crystal  symmetry  theory  remark  result
zinc-blende zinc telluride (100) grown on cubic zinc gallate (100), lattice match 2  -  r2SCAN+rVV10  -  smallest cross-interface atomic separation 1.96 Å; interface dipole (ID) 0.534 eV
η-Hf3N2  R-3m  r²SCAN  -  bulk modulus 223 GPa
orthorhombic La2TiO5(100) deposited on tetragonal copper indium diselenide (110)  -  r2SCAN+rVV10 with HSE06 band edges  -  barrier height for holes going from La2TiO5 to CuInSe2 -2.50 eV; barrier height for electrons going from CuInSe2 to La2TiO5 1.86 eV
Hf on AlGaSb2(110)  -  r²SCAN  -  areal energy density of the interface 0.202 J/m²
monolayer GaS on PtTe  -  r2SCAN+rVV10  -  unrelaxed W_sep 0.259 J/m²; interlayer distance 3.51 Å; contact work function 4.78 eV; sheet-induced vacuum level shift -0.0720 eV
ruthenium(0001) coating on lanthanum oxyorthosilicate (100)  -  r2SCAN+rVV10  -  interfacial distance 2.13 Å
I4/mmm OsAl2(101) on P63/mmc WSe2(0001)  -  r2SCAN+rVV10 with HSE06 band edges  -  barrier height for holes going from OsAl2 to WSe2 0.855 eV; barrier height for electrons going from WSe2 to OsAl2 0.474 eV
praseodymium palladium arsenide (PrPd2As2)  No. 139  r²SCAN  -  shear modulus 40 GPa; modulus of elasticity in tension 109 GPa
monoclinic cobalt monogermanide (110) grown on hexagonal CaAgAs(0001)  -  r2SCAN+rVV10  -  smallest cross-interface atomic separation 2.32 Å; interface dipole (ID) 2.19 eV
scandium lead nitride (Sc10Pb4N3)  No. 139  r²SCAN  -  density 6.73 g/cm3; energy above the lowest-energy combination of other phases 13 meV per atom; cohesive energy of the solid 5.01 eV atom⁻¹; total DOS at the Fermi energy 0.62 per eV per atom
Pnnm NiSb2(010) on Pnma Ca2Ge(011)  -  r2SCAN+rVV10  this method failed a lab check: work of separation  separation work 1.72 J/m²
Ga0.375In0.625As/In0.625Ga0.375As0.5P0.5 heterostructure, strained to In0.375Al0.625As (001)  -  HSE06+SOC  -  barrier height for electrons going from Ga0.375In0.625As to In0.625Ga0.375As0.5P0.5 0.249 eV; barrier height for holes going from Ga0.375In0.625As to In0.625Ga0.375As0.5P0.5 0.286 eV; computed bandgap of Ga0.375In0.625As 0.557 eV; computed bandgap of In0.625Ga0.375As0.5P0.5 1.09 eV
cubic niobium-germanium(100) grown on cubic YIr2(110), lattice match 3  -  r2SCAN+rVV10  -  separation work 4.76 J/m²; smallest cross-interface atomic separation 2.38 Å; contact potential difference Φ(Nb3Ge) − Φ(YIr2) -0.853 eV
gallium arsenide/Al0.625Ga0.375As0.375P0.625 heterostructure, strained to GaAs (001)  -  HSE06+SOC  -  barrier height for electrons going from GaAs to Al0.625Ga0.375As0.375P0.625 0.0144 eV; barrier height for holes going from GaAs to Al0.625Ga0.375As0.375P0.625 0.545 eV; computed bandgap of GaAs 1.30 eV; computed bandgap of Al0.625Ga0.375As0.375P0.625 1.86 eV
In0.5625Ga0.4375As/In0.5625Al0.4375As0.8125Sb0.1875 on InP(001)  -  HSE06+SOC  -  barrier height for electrons going from In0.5625Ga0.4375As to In0.5625Al0.4375As0.8125Sb0.1875 0.474 eV; barrier height for holes going from In0.5625Ga0.4375As to In0.5625Al0.4375As0.8125Sb0.1875 -0.0473 eV; computed bandgap of In0.5625Ga0.4375As 0.601 eV; computed bandgap of In0.5625Al0.4375As0.8125Sb0.1875 1.03 eV
2D heterostructure WSTe/tungsten sulfoselenide  -  r2SCAN+rVV10 with HSE06 band edges  this method failed a lab check: barrier for holes  barrier height for holes going from WSeS to WSTe -1.22 eV